DFT results

* KTaO₃ (potassium tantalate) (Cmmm, orthorhombic), neutral tantalum-site vacancy, 40-site supercell: PBEsol+SOC total spin moment per cell 1.001 μ_B, largest local magnetic moment (spin contribution) 0.337 μ_B, maximum absolute site-resolved orbital moment m_orb 0.000 μ_B
* monoclinic aluminum niobate, substitutional zirconium impurity at the aluminum site, 1-in-6 replacement: PBEsol (remark: doubtful) total spin moment per cell 0.100 μ_B, largest local magnetic moment (spin contribution) 0.017 μ_B
* Cs₂LiSb (Cmcm, orthorhombic), substitutional germanium impurity at the antimony site, 1-in-8 replacement: PBEsol total spin moment per cell 1 μ_B, largest local magnetic moment (spin contribution) 0.281 μ_B
* RbKAuP (Amm2), neutral Au vacancy, 32-atom cell: r2SCAN (remark: doubtful: the moment doesn't fit the electron count, so bands are partly filled on this k-mesh) total spin moment per cell 0.885 μ_B, largest local magnetic moment (spin contribution) 0.174 μ_B
* Ba3V2O8 (R-3m), Hf substituting for V, 1 in 4: LDA total spin moment per cell 1 μ_B, largest local magnetic moment (spin contribution) 0.358 μ_B
* ordered Mg₀.₄Cd₀.₆S (Imm2, orthorhombic), neutral cadmium-site vacancy (site 1 of 2), 30-site supercell: PBEsol (remark: doubtful) total spin moment per cell 0.114 μ_B, largest local magnetic moment (spin contribution) 0.029 μ_B
* ZnSnSb2 (I-42d), Fe substituting for Sn, 1 in 8: PBEsol (remark: doubtful: the moment doesn't fit the electron count, so bands are partly filled on this k-mesh) total spin moment per cell 3.029 μ_B, largest local magnetic moment (spin contribution) 2.565 μ_B
* orthorhombic Cu2GeSe3 (Imm2), V substituting for Cu, 1 in 10: HSE06 total spin moment per cell 2.149 μ_B, largest local magnetic moment (spin contribution) 2.263 μ_B
* rock-salt tin selenide (Fm3̄m, cubic), substitutional niobium impurity at the tin site, with 6.25% niobium: LAK total spin moment per cell 3 μ_B, largest local magnetic moment (spin contribution) 2.087 μ_B
* elpasolite-type Rb₂NaAlF₆, substitutional lead impurity at the aluminum site, 1-in-4 replacement: BLYP total spin moment per cell 1 μ_B, largest local magnetic moment (spin contribution) 0.320 μ_B
* wurtz-stannite Cu₂HgSiS₄, substitutional tellurium impurity at the mercury site, 1-in-4 replacement: AM05 (remark: doubtful: the moment doesn't fit the electron count, so bands are partly filled on this k-mesh) total spin moment per cell 1.718 μ_B, largest local magnetic moment (spin contribution) 0.601 μ_B
* γ-manganese tetraphosphide, substitutional iron impurity at the manganese site (site 2 of 2), 1-in-8 replacement: r²SCAN+rVV10 total spin moment per cell 1 μ_B, largest local magnetic moment (spin contribution) 0.838 μ_B
* Sr₂HfPtO₆ (C2/m, monoclinic), substitutional bismuth impurity at the hafnium site, 1-in-4 replacement: rev-vdW-DF2 total spin moment per cell 0.919 μ_B, largest local magnetic moment (spin contribution) 0.085 μ_B
* FrAg₂CuSe₂ (C2/m, monoclinic), substitutional calcium impurity at the silver site, 1-in-8 replacement: PBEsol (remark: doubtful: the moment doesn't fit the electron count, so bands are partly filled on this k-mesh) total spin moment per cell 0.667 μ_B, largest local magnetic moment (spin contribution) 0.095 μ_B
* M-type yttrium tantalate, substitutional molybdenum impurity at the tantalum site, with 12.5% molybdenum: AM05 total spin moment per cell 1 μ_B, largest local magnetic moment (spin contribution) 0.712 μ_B
* InAl₃PSb₃ (Pmm2, orthorhombic), neutral antimony-site vacancy (site 3 of 3), 32-site supercell: PBEsol (remark: doubtful) total spin moment per cell 0.408 μ_B, largest local magnetic moment (spin contribution) 0.026 μ_B